First-principles data

* wurtzite AlN (P6_3mc), osmium replacing aluminum, q = -1, S = 1, approx. C3v: DD-PBE0 on HSE06 geometries total aluminum spin population 0.20 electrons, total nitrogen spin population 0.47 electrons, total osmium spin population 1.33 electrons
* theta-Al2O3 (C2/m), Hf on Al's site, charge 0, spin 1/2, on the Al site with 6 O at a mean 1.93 Å, about Cs symmetry: HSE06 total aluminum spin population 0.21 electrons, total hafnium spin population 0.43 electrons, total oxygen spin population 0.35 electrons